{"formula": "pyrite-type PbO2(1 1 0) slab", "case": "5.7 Å thin film", "xc": "HSE06", "theoretical band gap [eV]": 1.0, "experiment": "bulk PbO2 (β, P42/mnm): optical gap = 1.7 eV"}
{"formula": "Ti2Te3(1 0 0) slab", "sg": "C2/m", "case": "6.0 Å thin film", "xc": "LDA", "theoretical band gap [eV]": 0.0}